Computed values

Task: estimate the DFT-r2SCAN result for CrCoPt$_{2}$ (space group I4/mmm).
Answer: states at Fermi level with spin-orbit coupling 0.88 per eV per atom and cohesive energy with spin-orbit coupling 4.86 eV/atom

Q: What does DFT-r2SCAN give for Ti$_{2}$NbIr (space group Fm$\bar{3}$m)?
A: The states at Fermi level with spin-orbit coupling is 1.07 per eV per atom and the cohesive energy with spin-orbit coupling is 6.07 eV/atom.

Task: estimate the DFT-r2SCAN result for Y$_{6}$Ni$_{2}$Au (space group Immm).
Answer: states at Fermi level with spin-orbit coupling 1.00 per eV per atom

Q: What does DFT-r2SCAN give for Mn$_{3}$Au$_{7}$ (space group C2/m)?
A: The states at Fermi level with spin-orbit coupling is 0.37 per eV per atom.

Q: What does DFT-r2SCAN give for WCo$_{2}$Pt (space group I$\bar{4}$m2)?
A: The states at Fermi level with spin-orbit coupling is 0.55 per eV per atom and the cohesive energy with spin-orbit coupling is 5.55 eV/atom.

Q: What does DFT-r2SCAN give for TaPt$_{3}$Cu (space group C2/c)?
A: The states at Fermi level with spin-orbit coupling is 0.47 per eV per atom and the cohesive energy with spin-orbit coupling is 5.91 eV/atom.

Task: estimate the DFT-r2SCAN result for TiTaCAs (space group P$\bar{3}$m1).
Answer: states at Fermi level with spin-orbit coupling 0.17 per eV per atom

Q: What does DFT-r2SCAN give for Ti2Au (space group I4/mmm)?
A: The states at Fermi level with spin-orbit coupling is 0.37 per eV per atom.

Task: estimate the DFT-r2SCAN result for Mg$_{16}$Zn$_{12}$Sn (space group Cm).
Answer: states at Fermi level with spin-orbit coupling 0.32 per eV per atom

Task: estimate the DFT-r2SCAN result for ThIr$_{2}$Ge$_{2}$ (space group P4/nmm).
Answer: states at Fermi level with spin-orbit coupling 0.53 per eV per atom

Q: What does r2SCAN+U give for MgMnTaO$_{6}$ (space group P4$_{2}$nm)?
A: The states at Fermi level with spin-orbit coupling is 0.33 per eV per atom.

Q: What does r2SCAN+rVV10 give for Ba$_{2}$AlTe$_{4}$ (space group P2$_{1}$/m)?
A: The states at Fermi level with spin-orbit coupling is 0.07 per eV per atom.

Task: estimate the DFT-r2SCAN result for Zr$_{3}$Ir$_{2}$CuZn$_{2}$Al (space group Amm2).
Answer: states at Fermi level with spin-orbit coupling 0.58 per eV per atom and cohesive energy with spin-orbit coupling 5.14 eV/atom

Task: estimate the DFT-r2SCAN result for Hf$_{2}$PdAl (space group P4/nmm).
Answer: states at Fermi level with spin-orbit coupling 0.50 per eV per atom

Task: estimate the DFT-r2SCAN result for La$_{2}$Pt$_{3}$SnSi$_{4}$ (space group P$\bar{4}$m2).
Answer: states at Fermi level with spin-orbit coupling 0.27 per eV per atom

Task: estimate the DFT-r2SCAN result for TaV2Sn (space group Ama2).
Answer: states at Fermi level with spin-orbit coupling 0.89 per eV per atom

Q: What does DFT-r2SCAN give for TaNb5Sn2 (space group P-4m2)?
A: The states at Fermi level with spin-orbit coupling is 1.16 per eV per atom.

Q: What does DFT-r2SCAN give for Mg$_{2}$FeIrAs$_{2}$ (space group P$\bar{1}$)?
A: The states at Fermi level with spin-orbit coupling is 0.43 per eV per atom.

Task: estimate the DFT-r2SCAN result for V$_{4}$W$_{4}$Mo$_{3}$ (space group C2/m).
Answer: states at Fermi level with spin-orbit coupling 0.53 per eV per atom

Task: estimate the DFT-r2SCAN result for Hf$_{5}$CuSn$_{3}$ (space group P6$_{3}$/mcm).
Answer: states at Fermi level with spin-orbit coupling 0.76 per eV per atom

Task: estimate the DFT-r2SCAN result for AgAu$_{5}$Ga (space group P4/mmm).
Answer: states at Fermi level with spin-orbit coupling 0.30 per eV per atom

Task: estimate the DFT-r2SCAN result for AmO2 (space group Fm-3m).
Answer: states at Fermi level with spin-orbit coupling 0.87 per eV per atom

Task: estimate the DFT-r2SCAN result for TiTa$_{4}$W$_{5}$ (space group P4/mmm).
Answer: states at Fermi level with spin-orbit coupling 0.94 per eV per atom and cohesive energy with spin-orbit coupling 7.31 eV/atom

Q: What does DFT-r2SCAN give for Pu$_{2}$O$_{2}$Cl (space group P$\bar{3}$m1)?
A: The states at Fermi level with spin-orbit coupling is 0.90 per eV per atom.

Task: estimate the r2SCAN+rVV10 result for TaV$_{3}$Te$_{8}$ (space group R$\bar{3}$m).
Answer: states at Fermi level with spin-orbit coupling 0.47 per eV per atom

Task: estimate the DFT-r2SCAN result for Pt$_{2}$GaSi (space group Pmmn).
Answer: states at Fermi level with spin-orbit coupling 0.32 per eV per atom

Q: What does DFT-r2SCAN give for Hf$_{3}$Pt$_{4}$Si$_{4}$ (space group Immm)?
A: The states at Fermi level with spin-orbit coupling is 0.16 per eV per atom and the cohesive energy with spin-orbit coupling is 6.20 eV/atom.

Q: What does DFT-r2SCAN give for CaAu$_{6}$Sb$_{2}$ (space group C2/m)?
A: The states at Fermi level with spin-orbit coupling is 0.32 per eV per atom.

Q: What does r2SCAN+rVV10 give for GaSnBiTe (space group R3m)?
A: The states at Fermi level with spin-orbit coupling is 0.11 per eV per atom.

Q: What does DFT-r2SCAN give for HfGa$_{4}$Al (space group P2$_{1}$/m)?
A: The states at Fermi level with spin-orbit coupling is 0.30 per eV per atom.

Q: What does DFT-r2SCAN give for Sc$_{4}$InC$_{2}$Sb (space group P$\bar{6}$m2)?
A: The states at Fermi level with spin-orbit coupling is 0.30 per eV per atom.

Q: What does DFT-r2SCAN give for Rb$_{3}$Au$_{7}$ (space group Cmmm)?
A: The states at Fermi level with spin-orbit coupling is 0.21 per eV per atom.